Simulation summary

- HfZrO<sub>4</sub> [Pc], Y<sub>Hf</sub>-W<sub>Hf</sub> pair, polar orthorhombic phase, Hf and Zr in alternate (001) planes, charge 0, spin 1/2, about C1 symmetry, nucleus: W with 7 O at 1.89 to 2.25 Å, part of the defect and with the most spin: DD-PBE0 on HSE06 geometries (remark: transition-metal guests' couplings missed their lab check; much of the isotropic part may be the PAW potential's error; the PAW potential made test molecules' isotropic parts too large; the orbital term is left out, and may be large; the isotropic part lacks core polarization) tungsten-183 isotropic HFCC -190 MHz
- rutile TiO<sub>2</sub>, W<sub>Ti</sub>, charge 0, spin 1, about Cs symmetry, nucleus: W with 6 O at 1.87 to 1.99 Å, part of the defect, 3.61 Å from the atom with the most spin: DD-PBE0 on HSE06 geometries (remark: transition-metal guests' couplings missed their lab check; much of the isotropic part may be the PAW potential's error; the PAW potential made test molecules' isotropic parts too large; the orbital term is left out, and may be large; the isotropic part lacks core polarization) tungsten-183 isotropic HFCC -40.0 MHz